CaLaAsSe in R3m was studied in r2SCAN+rVV10, where its m* of holes parallel to the (001) plane equals 0.92 m₀ and its hole effective mass along c equals 0.90 m₀.

Li8PbO6 in R-3 was studied in DFT-r2SCAN, where its m* of holes parallel to the (001) plane equals 2.0 m₀ and its hole effective mass along c equals 5.1 m₀.

TlPbBr2Cl in Cmcm was studied in r2SCAN+rVV10, where its hole effective mass along the a axis equals 0.75 m₀, its hole effective mass along c equals 0.91 m₀ and its b-axis hole effective mass equals 1.0 m₀.

Within r2SCAN+rVV10, CsDyTe4 in P4/nbm is found to have a m* of holes parallel to the (001) plane of 0.26 m₀.

MnAmTeO6 in C2/c was studied in r2SCAN+U, where its valence-band hole effective mass at an angle of 11° to a equals 8.7 m₀, its b-axis hole effective mass equals 12 m₀ and its mh* (11° from c*) equals 18 m₀.

Within r2SCAN+rVV10, Cs3NaAg2P2 in Pm is found to have a hole band mass in a direction inclined at 2° to [001] of 2.4 m₀, a b-axis hole effective mass of 2.7 m₀ and a hole eff. mass (2° from bc-plane normal) of 8.8 m₀.

Within DFT-r2SCAN, TlBiP2S7 in P2_1/c is found to have a mh* (12° from c*) of 0.79 m₀, a b-axis hole effective mass of 1.4 m₀ and a valence-band hole effective mass at an angle of 12° to a of 3.2 m₀.

InCmBr6 in C2 was studied in r2SCAN+rVV10, where its mh* (12° from c*) equals 0.82 m₀, its valence-band hole effective mass at an angle of 12° to a equals 4.1 m₀ and its b-axis hole effective mass equals 6.8 m₀.